bare Ru(0001), reacted ClF3 (split into Cl (on Ru) and 3 × F (on Ru)), coverage 0.99 per nm² / r²SCAN on r²SCAN+rVV10 geometries (remark: other products may be lower) / Φ_(surface+adsorbate): 5.39 eV